First-principles data

Q: What does r²SCAN give for ordered Hf0.5Ti0.5Pd3 (P4/mmm)?
A: The elastic shear modulus is 93.2 GPa, the modulus of elasticity in tension is 241 GPa, the transverse contraction ratio is 0.29, the density is 11.8 g/cm3, the B is 196 GPa and the universal anisotropy index (5G_V/G_R + K_V/K_R − 6) is 0.30.

Task: estimate the r2SCAN+rVV10 result for ordered Mg0.5Zn0.5Te (Cm).
Answer: elastic shear modulus 17.0 GPa, modulus of elasticity in tension 45.3 GPa, transverse contraction ratio 0.33, density 4.66 g/cm3, B 44.3 GPa and universal anisotropy index (5G_V/G_R + K_V/K_R − 6) 0.20

Q: What does r2SCAN+rVV10 give for C9H9NO2S (P-1)?
A: The elastic shear modulus is 5.5 GPa, the modulus of elasticity in tension is 14.6 GPa, the transverse contraction ratio is 0.32, the density is 1.50 g/cm3, the B is 11.4 GPa and the universal anisotropy index (5G_V/G_R + K_V/K_R − 6) is 4.0.

Task: estimate the r²SCAN result for ZnCoFeNb (F-43m).
Answer: elastic shear modulus 84.0 GPa, modulus of elasticity in tension 214 GPa, transverse contraction ratio 0.27, density 8.57 g/cm3, B 157 GPa and universal anisotropy index (5G_V/G_R + K_V/K_R − 6) 0.60

Q: What does r²SCAN give for Mn4Zr2P3 (P-62m)?
A: The elastic shear modulus is 97.9 GPa, the modulus of elasticity in tension is 241 GPa, the transverse contraction ratio is 0.23, the density is 6.56 g/cm3, the B is 150 GPa and the universal anisotropy index (5G_V/G_R + K_V/K_R − 6) is 0.57.

Q: What does r2SCAN+rVV10 give for PbThI6 (P-31c)?
A: The elastic shear modulus is 8.5 GPa, the modulus of elasticity in tension is 22.1 GPa, the transverse contraction ratio is 0.30, the density is 5.62 g/cm3, the B is 18.2 GPa and the universal anisotropy index (5G_V/G_R + K_V/K_R − 6) is 0.48.

Task: estimate the r²SCAN result for Ba3Ag (P4/mmm).
Answer: elastic shear modulus 7.9 GPa, modulus of elasticity in tension 19.9 GPa, transverse contraction ratio 0.25, density 4.39 g/cm3, B 13.4 GPa and universal anisotropy index (5G_V/G_R + K_V/K_R − 6) 0.61

Q: What does r²SCAN give for Pd5LaAs (P4/mmm)?
A: The elastic shear modulus is 32.6 GPa, the modulus of elasticity in tension is 90.3 GPa, the transverse contraction ratio is 0.38, the density is 9.93 g/cm3, the B is 129 GPa and the universal anisotropy index (5G_V/G_R + K_V/K_R − 6) is 0.22.